HSE06 on r2SCAN geometries predicts that an O atom (bonded to 1 Ga and 3 Zn; 2.78 Å from the defect) at an O vacancy (charge 0; the missing O was bonded to 2 In and 1 Ga; nearest metals In at 1.5 Å, Ga at 1.7 Å, In at 2.5 Å, Zn at 3.2 Å and In at 3.5 Å) in low-density amorphous InGaZnO₄ (5.53 g/cm³) (remark: such values missed their lab check; a learned potential made the glass) has a quadrupole coupling C_Q of ¹⁷O of -2.33 MHz.